Computed values

With DFT-PBE, we obtain for monoclinic ordered Mg₂.₅Zn₀.₅SiO₅ (C2/m, monoclinic) an average distance from Zn to its 5 nearest neighbors of 2.189 Å and an average distance from Mg to its 5 nearest neighbors of 2.106 Å.